Computed values

DFT (r2SCAN) gives a neutral V_Ge center (next to 6 Hf and 3 Mo) in HfMoGe (P31m, No. 157) (27-atom simulation cell) a density of electronic states g(E) within roughly 0.4 eV on either side of the Fermi level of 0.740 states/eV per atom.
DFT (r2SCAN) predicts that the LaAuSn(110) surface (F4̄3m, No. 216) (t_film = 7.3 Å) has a work function Φ of 3.70 eV.
DFT (r2SCAN) predicts that a Cd_Mg center in MgMoRh₂ (P4/mmm, No. 123) (on 1 of 8 sublattice sites) has an a of 2.857 Å, a lattice constant c of 7.252 Å, an average distance from the dopant site to its 12 nearest neighbors of 2.791 Å and a relative change in volume per atom of 0.837 %.
hybrid DFT (HSE06) gives Sr2HfSe4 (P21/m) a mean nearest-neighbour (NN) distance of strontium for a coordination number of 6 of 3.205 Å.
DFT (r2SCAN) predicts that InGaB₂As₄ (Cm, No. 8) has a theoretical E_gap of 0.40 eV.
rev-vdW-DF2 gives HfZr₃CN₃ (P4mm, No. 99) (remark: doubtful: it includes the strain energy of another functional's geometry) a formation energy of -1.80 eV atom⁻¹.
In the lab, HfTiO4 (orthorhombic, Pbcn) shows an optical gap of 3.42 eV (film, as deposited, indirect allowed transition, XPS Hf:Ti 0.48:0.52, optical absorption). DFT-LDA gives a neutral Hf_Ti center in HfTiO₄ (Pnc2, No. 30) (24-atom simulation cell) a theoretical width of the largest electronic gap close to EF of 3.388 eV and a theoretical occupied-unoccupied gap of 3.388 eV.
hybrid DFT (HSE06) predicts that a neutral V_Sr center in SrSc₂O₄ (Fd3̄m, No. 227) (pure-element reservoirs, 56-atom supercell) (remark: doubtful: it includes the strain energy of another functional's geometry) has a defect formation enthalpy ΔHf of 10.01 eV.
hybrid DFT (HSE06) predicts that Si₃Ge₂Sn (Cm, No. 8) has a theoretical E_gap of 0.72 eV.
DFT (PBEsol) gives Tl₂InTiCl₆ (R3̄, No. 148) a density of electronic states g(E) within roughly 0.4 eV on either side of the Fermi level of 0.409 states/eV per atom, a spin polarization near EF of 95.81 %, a Hill-averaged shear modulus GH of 4.50 GPa, a Young's modulus (Voigt–Reuss–Hill average) of 12.24 GPa, a second-order elastic constant C11 of 32.38 GPa and a second-order elastic constant C12 of 20.13 GPa.
BEEF-vdW predicts that a neutral V_Re center in a sheet of ReOF₂ (32-atom simulation cell) (remark: doubtful) has a work function Φ of 7.46 eV.
hybrid DFT (HSE06) predicts that a thin (101̄1)-oriented layer of Cr₈Ru₅ (t ≈ 8 Å, outermost Cr atoms replaced with Mo) has a density of electronic states g(E) within roughly 0.2 eV on either side of the Fermi level of 0.682 states/eV per atom.
optB88-vdW predicts that AuCu7Sn8 (P-3m1) has a density of electronic states g(E) within roughly 0.4 eV on either side of the Fermi level of 0.341 states/eV per atom.
DFT (PBEsol) predicts that the (001) surface of Ir5Al6 (Immm) (12.7 Å film) has a density of electronic states g(E) within roughly 0.2 eV on either side of the Fermi level of 0.308 states/eV per atom.
HISS gives the Y₅Bi₄Se(100) surface (I4/m, No. 87) (t_film = 19.4 Å) (remark: doubtful) a density of electronic states g(E) within roughly 0.2 eV on either side of the Fermi level of 0.266 states/eV per atom.
DFT (PBEsol) gives CaZnO₂ (Pnma, No. 62) a theoretical width of the largest electronic gap close to EF of 2.083 eV and a theoretical occupied-unoccupied gap of 2.083 eV.